DFT results

[DFT-PBEsol] Fe8Al7Pt (Cmmm), middle impurity pair: closest separation of the Pt atom pair = 4.046 Å
[DFT-r2SCAN] Pd9PtAl4 (P1), two solute atoms far from each other: closest separation of the Pt atom pair = 4.407 Å